{"formula": "amorphous HfO2 with 6.7 OH per nm²", "case": "HfCl4 adsorbed on a full inhibitor layer of isopropanol (bound by iPrOH + OH* → C3H7O* + H2O; 5.0 per nm²), 1.19 nm² cell, gas at 10 Pa", "xc": "transition-state theory on ωB97M-V//r2SCAN+rVV10", "remark": "not checked against measurements; one patch of a glass that a learned potential made; with estimated vibrations", "base-10 logarithm of the equilibrium fractional coverage of the intact adsorbate at 250 °C, without reactions": -8.4}
{"formula": "bare TiN(100)", "case": "reaction [C6H5N]H* + Si2Cl6 → [C6H5N]Si(SiCl3)Cl2* + HCl at a full inhibitor layer of aniline (bound by aniline → C6H6N* + ½ H2; 4.5 per nm²), less one molecule per cell,, 1.78 nm² cell, gas at 10 Pa", "xc": "transition-state theory on optB88-vdW//r2SCAN+rVV10", "remark": "not checked against measurements; from a constrained structure, not a true saddle; with estimated vibrations", "log10 of the net turnover frequency in s⁻¹ at 250 °C, neglecting competing reactions": -9.1, "log10 of the net turnover frequency in s⁻¹ at 400 °C, neglecting competing reactions": -7.4, "log10 of the net turnover frequency in s⁻¹ at 550 °C, neglecting competing reactions": -6.2}
{"formula": "Co(0001) (clean surface)", "case": "HfCl4 adsorbed on a full inhibitor layer of butylphosphonic acid (bound by BuPO3H2 → PC4H10O3* + ½ H2; 5.4 per nm²), lateral cell area: 1.47 nm²", "xc": "r2SCAN+rVV10", "remark": "not checked against measurements", "energy change on adsorption of the intact molecule (negative if bound) [eV]": -0.35}
{"formula": "W(110) (clean surface)", "case": "reaction C11H26NSi* + H2O → C11H27NOSi + H* at a full inhibitor layer of (dimethylamino)dimethyl(octyl)silane (bound by SiMe2(nOct)(NMe2) → SiC11H26N* + CH3*; 1.3 per nm²), surface cell area 1.48 nm², p = 10 Pa", "xc": "transition-state theory on rev-vdW-DF2//r2SCAN+rVV10", "remark": "r2SCAN+rVV10 missed its lab check on layers' densities and losses; crowded by its periodic images; the adsorbed and transition states count from slightly different forms of the surface; the reference surface relaxed to a lower form", "Arrhenius activation energy for reaction from the adsorbed state (250 °C) [eV]": 1.20, "common logarithm of the forward reaction rate coefficient (per second, from the adsorbed state) at 250 °C": 0.8}
{"formula": "(101) face of α-cristobalite (SiO2) bearing 4.9 chlorine atoms per square nanometer", "case": "MoOCl4 adsorbed, surface cell area 1.63 nm², p = 10 Pa", "xc": "transition-state theory on rev-vdW-DF2//r2SCAN+rVV10", "remark": "not checked against measurements", "base-10 logarithm of the equilibrium fractional coverage of the intact adsorbate at 250 °C, without reactions": -9.8}
{"formula": "bare Cu(111)", "case": "reaction C4H7O2* + H2 → nPrCOOH + H* at a full inhibitor layer of butanoic acid (bound by nPrCOOH → C4H7O2* + ½ H2; 6.1 per nm²), 1.48 nm² cell, gas at 10 Pa", "xc": "transition-state theory on rev-vdW-DF2//r2SCAN+rVV10", "remark": "r2SCAN+rVV10 missed its lab check on layers' densities and losses", "log10 of the net turnover frequency in s⁻¹ at 150 °C, neglecting competing reactions": -4.5, "log10 of the net turnover frequency in s⁻¹ at 250 °C, neglecting competing reactions": -3.1, "log10 of the net turnover frequency in s⁻¹ at 350 °C, neglecting competing reactions": -2.2, "log10 of the net turnover frequency in s⁻¹ at 450 °C, neglecting competing reactions": -1.5}
{"formula": "bare Mo(110)", "case": "reaction Mo(cht)(CO)3 → Mo(cht)(CO)2* + CO* (Mo(cht)(CO)3 = tricarbonyl(cycloheptatriene)molybdenum) at a full inhibitor layer of acetic acid (bound by AcOH → C2H3O* + O* + ½ H2; 3.9 per nm²), 1.54 nm² cell", "xc": "optB88-vdW//r2SCAN+rVV10", "remark": "not checked against measurements; a structure isn't fully relaxed", "reaction energy to the adsorbed products, relative to the separated reactants [eV]": -0.64}
{"formula": "amorphous Si3N4 with 4.3 NH2 and 4.3 NH per nm²", "case": "reaction N-H* + CCTBA → N-Co2(CO)6(C6H10·H)* (with further changes of bonds; CCTBA = dicobalt hexacarbonyl tert-butylacetylene), 1.16 nm² cell, gas at 10 Pa", "xc": "transition-state theory on rev-vdW-DF2//r2SCAN+rVV10", "remark": "this method missed its lab check on sticking probabilities; a higher saddle may lie on the way; a lower path may exist; a lower, reacted state exists; its edge-sharing tetrahedra may be unusually reactive; one patch of a glass that a learned potential made; other bonds change too; the product can fall back, so it assumes a further step that takes 1 s; the slab has a lower form; with estimated vibrations", "log10 of the net turnover frequency in s⁻¹ at 150 °C, neglecting competing reactions": -17.5, "log10 of the net turnover frequency in s⁻¹ at 250 °C, neglecting competing reactions": -14.3, "log10 of the net turnover frequency in s⁻¹ at 350 °C, neglecting competing reactions": -12.8, "log10 of the net turnover frequency in s⁻¹ at 450 °C, neglecting competing reactions": -12.8}
{"formula": "NH2/H-terminated Si(100)-(2×1) (one of each per dimer, all NH2 on the same side of the dimer row)", "case": "reaction [C4H9S]* + HfCl4 → Cl* + [C4H9S]HfCl3 at a full inhibitor layer of butanethiol (bound by BuSH + NH2* → C4H9S* + NH3; 3.4 per nm²), lateral cell area: 1.18 nm²", "xc": "ωB97M-V//r2SCAN+rVV10", "remark": "not checked against measurements", "reaction energy to the adsorbed products, relative to the separated reactants [eV]": -0.19}
{"formula": "amorphous Al2O3 with 7.2 OH/nm²", "case": "reaction MoCl5 → MoCl4* + Cl* at a full inhibitor layer of phenylphosphonic acid (bound by PhPO3H2 + OH* → PC6H6O3* + H2O; 3.6 per nm²), less one molecule per cell,, lateral cell area: 1.11 nm²", "xc": "r2SCAN+rVV10", "remark": "not checked against measurements; one patch of a glass that a learned potential made; the reference layer relaxed to a lower form; the slab has a lower form", "reaction energy to the adsorbed products, relative to the separated reactants [eV]": 0.59}
{"formula": "a-TiO2 surface terminated by OH (4.1 nm⁻²), with Ru(PhEt)(Et-chd) anchored through Ru to the O of a surface O-H group whose H has moved to the Et-chd ligand", "case": "reaction Ru(PhEt)(Et-chd·H)* + H2 → Ru(Et-chd·H)(H2)* + PhEt (with the co-reactant's H-H bond parted), surface cell area 1.46 nm², p = 10 Pa", "xc": "transition-state theory on optB88-vdW//r2SCAN+rVV10", "remark": "not checked against measurements; a lower path may exist; an approximate top, which may be no true saddle; one patch of a glass that a learned potential made; the precursor's own reaction is doubtful", "log10 of the net turnover frequency in s⁻¹ at 150 °C, neglecting competing reactions": -9.0, "log10 of the net turnover frequency in s⁻¹ at 250 °C, neglecting competing reactions": -6.5, "log10 of the net turnover frequency in s⁻¹ at 350 °C, neglecting competing reactions": -4.8, "log10 of the net turnover frequency in s⁻¹ at 450 °C, neglecting competing reactions": -3.5}
{"formula": "Ru(0001) (bare) versus a-Al2O3 with 7.2 F nm⁻²", "case": "initial uptake of (1-ethyl-1,4-cyclohexadiene)(ethylbenzene)ruthenium with no inhibitor, precursor gas at 10 Pa", "xc": "transition-state theory on r2SCAN+rVV10 (no better than guessing on published processes)", "remark": "this method missed its lab check on sticking probabilities; first steps on ideal surfaces, not a film's selectivity; one patch of a glass that a learned potential made; the limits are for a further step that takes 1 s or no time; the slab has a lower form; this approach missed its lab check on selectivity; uptake on Ru(0001) may be too high; uptake on fluorinated Al2O3 is rough", "lower bound of the common logarithm of the ratio of the uptake rate on Ru(0001) to that on fluorinated Al2O3 at 150 °C": 0.0, "upper limit of log10 of the uptake rate on Ru(0001) over that on fluorinated Al2O3 at 150 °C": 15.2}
{"formula": "Si0.5Ge0.5(100)-2×1 surface with one hydrogen atom bonded to each end of every dimer", "case": "reaction Ge-H* + MoF6 → Ge-F* + MoHF5, surface cell area 1.22 nm², p = 10 Pa", "xc": "transition-state theory on optB88-vdW//r2SCAN+rVV10", "remark": "r2SCAN+rVV10 missed its lab check on sticking probabilities; a higher saddle may lie on the way; an electron probably moves on adsorption; one random arrangement of the alloy; the path was followed in a higher electronic state; with estimated vibrations", "common logarithm of the forward reaction rate coefficient (per second, from the adsorbed state) at 250 °C": 1.2}
{"formula": "bare β-Mo2N(001)", "case": "MoCl5 adsorbed, lateral cell area: 1.44 nm²", "xc": "r2SCAN+rVV10", "remark": "not checked against measurements; r2SCAN+rVV10's magnetism here may be an artefact; the slab has a lower form", "energy change on adsorption of the intact molecule (negative if bound) [eV]": -7.24}
{"formula": "hydroxylated rutile SnO2(110) carrying 4.7 terminal OH per nm² and 4.7 bridging OH per nm²", "case": "MoO2Cl2 adsorbed on a full inhibitor layer of (dimethylamino)trimethylsilane (bound by SiMe3(NMe2) + H* → SiC3H9* + C2H7N; 2.3 per nm²), surface cell area 1.29 nm², p = 10 Pa", "xc": "transition-state theory on rev-vdW-DF2//r2SCAN+rVV10", "remark": "not checked against measurements; sensitive to the slab's thickness; with estimated vibrations", "base-10 logarithm of the equilibrium fractional coverage of the intact adsorbate at 400 °C, without reactions": -11.8}
{"formula": "native oxide of molybdenum, modeled as amorphous MoO3 with 4.1 OH per nm²", "case": "reaction [C2H5O]* + HfCl4 → Cl* + [C2H5O]HfCl3 at a full inhibitor layer of ethanol (bound by EtOH + OH* → C2H5O* + H2O; 3.4 per nm²), surface cell area 1.46 nm², p = 10 Pa", "xc": "transition-state theory on r2SCAN+rVV10", "remark": "not checked against measurements; one patch of a glass that a learned potential made; with estimated vibrations", "EA (Arrhenius) for volatile product desorption at 250 °C [eV]": 1.03, "base-10 logarithm of the Arrhenius A factor for release of the gaseous product from the surface, in s⁻¹, at 250 °C": 19.6, "log10 of the first-order rate constant for desorption of the gaseous product in s⁻¹ at 250 °C": 9.6}